Simulation summary

Task: estimate the LAK on r2SCAN geometries result for an O atom (bonded to 2 Ga and 1 Zn; 3.72 Å from the defect) at an O vacancy holding two H (charge +2; as one H on metal and a hydroxyl; the missing O was bonded to 2 In and 1 Zn; nearest metals In at 2.1 Å, In at 2.1 Å, Zn at 2.6 Å, Zn at 3.6 Å and Zn at 3.6 Å) in low-density a-InGaZnO4 (ρ = 5.53 g/cm³) (remark: such values missed their lab check; a learned potential made the glass).
Answer: C_Q(¹⁷O) 4.78 MHz